ordered Mg0.5Zn0.5Se (P4/mmm, no. 123), +6.75% shear strain between [110] and [001] / MS2 (remark: doubtful) / mean density of states in a window of roughly ±0.2 eV centred on E_F 0.112 states/eV per atom
ordered PtSi0.25Ge0.75 (Pm, no. 6) / r2SCAN / mean density of states in a window of roughly ±0.2 eV centred on E_F 0.239 states/eV per atom